Calculations on a Ga atom (bonded to 4 O; 3.67 Å from the defect) at interstitial H (charge -1; as H on metal; nearest metals Zn at 1.7 Å, Zn at 1.8 Å, Ga at 3.0 Å, Ga at 3.0 Å and Zn at 3.2 Å) in non-crystalline InGaZnO$_4$ with HSE06 on r2SCAN geometries (remark: such values missed their lab check; a learned potential made the glass; usually not the lowest form at this charge) yield a quadrupole coupling C_Q of ⁷¹Ga of -12.6 MHz.
Calculations on a Ga atom (bonded to 4 O at 1.82 to 1.87 Å) (the higher in coupling of 2 such) in amorphous In-Ga-Zn oxide (In:Ga:Zn = 1:2:1) (defect-free, quenched sample 3) with r2SCAN with semicore states (remark: such values missed their lab check; a learned potential made the glass) yield a quadrupole coupling C_Q of ⁷¹Ga of 7.7 MHz.
With LAK on r2SCAN geometries, we obtain for a Ga atom (bonded to 4 O at 1.80 to 1.89 Å) in indium gallium oxide (amorphous, 1 In per 1 Ga) (defect-free, quenched sample 3) (remark: such values missed their lab check; a learned potential made the glass) a quadrupole coupling C_Q of ⁷¹Ga of -17.8 MHz.
With LAK on r2SCAN geometries, we obtain for a Ga atom (bonded to 5 O; to 4 O without the defect; 2.76 Å from the defect) at interstitial H (charge -1; as a hydroxyl; nearest metals Ga at 2.6 Å, Ga at 2.6 Å, Ga at 2.8 Å, Ga at 2.8 Å and Ga at 2.9 Å) in non-crystalline Ga$_2$O$_3$ (remark: such values missed their lab check; a learned potential made the glass; metals trap two of the electrons, and in HSE06 such forms are almost never as stable as charge +1; the sign means little, as η is near 1) a quadrupole coupling C_Q of ⁷¹Ga of 18.5 MHz.
Calculations on a Ga atom (bonded to 5 O at 1.90 to 1.98 Å) in indium gallium oxide (amorphous, 1 In per 5 Ga) (defect-free, quenched sample 2) with r2SCAN with semicore states (remark: such values missed their lab check; a learned potential made the glass) yield a quadrupole coupling C_Q of ⁷¹Ga of 25.1 MHz.
With LAK on r2SCAN geometries, we obtain for a Ga atom (bonded to 4 O at 1.80 to 1.93 Å) in non-crystalline In–Ga–Zn oxide with [In]:[Ga]:[Zn] = 3:2:1 (defect-free, quenched sample 1) (remark: such values missed their lab check; a learned potential made the glass) a quadrupole coupling C_Q of ⁷¹Ga of 26.4 MHz.
With LAK on r2SCAN geometries, we obtain for a Ga atom (bonded to 4 O at 1.79 to 1.92 Å) in non-crystalline In–Ga–Zn oxide with [In]:[Ga]:[Zn] = 4:1:1 (defect-free, quenched sample 2) (remark: such values missed their lab check; a learned potential made the glass) a quadrupole coupling C_Q of ⁷¹Ga of 18.6 MHz.
With HSE06 on r2SCAN geometries, we obtain for a Ga atom (bonded to 4 O; 3.86 Å from the defect) at interstitial H (charge -1; as a hydroxyl; nearest metals Ga at 2.3 Å, Zn at 2.5 Å, Ga at 2.8 Å, Zn at 2.8 Å and Ga at 2.9 Å) in non-crystalline In–Ga–Zn oxide with [In]:[Ga]:[Zn] = 1:3:2 (remark: such values missed their lab check; a learned potential made the glass; metals trap two of the electrons, and in HSE06 such forms are almost never as stable as charge +1) a quadrupole coupling C_Q of ⁷¹Ga of 15.9 MHz.
Calculations on a Ga atom (bonded to 4 O at 1.83 to 1.96 Å) in amorphous In-Ga-Zn oxide (In:Ga:Zn = 2:3:1) (defect-free, quenched sample 2) with HSE06 on r2SCAN geometries (remark: such values missed their lab check; a learned potential made the glass) yield a quadrupole coupling C_Q of ⁷¹Ga of 29.1 MHz.
Calculations on a Ga atom (bonded to 6 O; 3.73 Å from the defect) at interstitial H (charge -1; as H on metal; nearest metals Ga at 1.6 Å, Ga at 1.7 Å, Ga at 2.9 Å, Ga at 3.1 Å and Ga at 3.2 Å) in amorphous In-Ga-Zn oxide (In:Ga:Zn = 1:4:1) with r²SCAN (remark: such values missed their lab check; a learned potential made the glass; usually not the lowest form at this charge; the sign means little, as η is near 1) yield a quadrupole coupling C_Q of ⁷¹Ga of -12.6 MHz and a field-gradient asymmetry η of 0.92.
With HSE06 on r2SCAN geometries, we obtain for a Ga atom (bonded to 4 O; 3.21 Å from the defect) at interstitial H (charge -1; as a hydroxyl; nearest metals Zn at 2.5 Å, In at 2.7 Å, In at 2.7 Å, In at 2.9 Å and Ga at 3.1 Å) in amorphous In-Ga-Zn oxide (In:Ga:Zn = 4:2:3) (remark: such values missed their lab check; a learned potential made the glass; it may ionize in a larger cell; metals trap two of the electrons, and in HSE06 such forms are almost never as stable as charge +1; the sign means little, as η is near 1) a quadrupole coupling C_Q of ⁷¹Ga of -9.6 MHz.
Calculations on a Ga atom (bonded to 4 O at 1.80 to 1.86 Å) in amorphous In-Ga-Zn oxide (In:Ga:Zn = 2:1:1) (defect-free, quenched sample 1) with HSE06 on r2SCAN geometries (remark: such values missed their lab check; a learned potential made the glass; the sign means little, as η is near 1) yield a quadrupole coupling C_Q of ⁷¹Ga of -15.0 MHz.